r²SCAN gives La2YRhO6 (P21) a magnetization M of 0.00 μB/atom.

r²SCAN gives Sc3RhB2 (Cm) a magnetization M of 0.00 μB/atom.

r²SCAN gives TiMoC₂ (No. 166) a magnetization M of 0.00 μB/atom.

r2SCAN+rVV10 gives Zn₃Bi (No. 63) a magnetization M of 0.00 μB/atom.

HSE predicts that Ga₂NbO₅ (No. 2) (remark: the magnetic order is undecided) has a magnetization M of 0.03 μB/atom.

r²SCAN gives TiTa₃O₈ (No. 71) a magnetization M of 0.05 μB/atom.

r²SCAN predicts that Zn₄MoN₄ (No. 166) (remark: the magnetic order is undecided) has a magnetization M of 0.09 μB/atom.

r²SCAN predicts that Mg₂MnRuN₄ (No. 10) has a magnetization M of 0.00 μB/atom.